formula  space group  system  theory  density of states within about 0.2 eV of the Fermi level [states/eV per atom]
tetragonal CaMg2Y3  P4/mmm  (110) slab, 7.9 Å film  GGA-PBEsol  1.208